Simulation summary

At the r²SCAN+rVV10 level, Cs3BS3 [P2_1/c] shows an energy above the convex hull of 0.0 meV/atom, an atomisation energy per atom of 3.83 eV per atom and a mass per unit volume of 3.70 g cm⁻³.

According to r²SCAN+U, Ca3Fe2Si4O14 [C2/c] has a modulus of rigidity of 42.9 GPa, a Young's modulus of 113 GPa, a Poisson ratio of 0.32, a mass per unit volume of 3.48 g cm⁻³, an inverse volume compressibility of 101 GPa and an A^U of 2.4.

According to DFT-r2SCAN, Zr2Zn2Sn [Cmmm] has a principal EFG component V_zz at the Zr site of -6.47 ×10²¹ V/m², a η_Q(Zr) of 0.45, a magnitude of C_Q(Zr) of 27.5 MHz, a maximum zirconium nuclear quadrupole resonance (NQR) frequency of 7.97 MHz, a principal EFG component V_zz at the Zn site of -3.51 ×10²¹ V/m² and a η_Q(Zn) of 0.24.

At the DFT-r2SCAN level, tungsten manganese boride (WMn2B4) [Immm] (remark: metallic, and in good metals electrons carry most of the heat) shows a PBEsol Wiedemann-Franz electronic thermal conductivity κ_el at 300 K of 61 W/(m·K), a K/μ of 1.30, a longitudinal acoustic velocity of 7.69 km/s, a v_t of 4.74 km/s, an average sound velocity of 5.23 km/s, a Debye temperature of 761 K and a glass limit of κ_lat of 2.3 W/(m·K).

According to DFT-r2SCAN, sodium thallium osmium oxide (NaTl3Os2O9) [Cmcm] has a cell volume per atom of 15 Å³ per atom.

At the DFT-r2SCAN level, intermetallic BaNi2Ga9 [P6/mmm] shows a gallium 4p occupation number per atom of 2.1 and an occupied Ga 4p band center relative to the Fermi level of -4.25 eV.

At the DFT-r2SCAN level, lanthanum iridium platinum phosphide (LaIrPtP2) [P4/nmm] shows a mean atoms-in-molecules (AIM) basin volume for La of 19.3 Å^3, a mean atoms-in-molecules (AIM) basin volume for Ir of 18.7 Å^3, a mean atoms-in-molecules (AIM) basin volume for Pt of 19.4 Å^3 and a mean atoms-in-molecules (AIM) basin volume for P of 15.1 Å^3.

According to r²SCAN+rVV10, beta-NaFeO2-type LiInSe2 has a bandgap pressure coefficient α_P of 58.2 meV/GPa, a calculated ∂E_g/∂(ln V) of -2.05 eV, a calculated slope of the minimum direct gap vs. ln(V/V_0) of -2.05 eV and an inverse volume compressibility of 35.2 GPa.